DFT results

tetragonal Ni8Al (No. 139) / GGA-PBEsol / net spin moment 0.31 μB per atom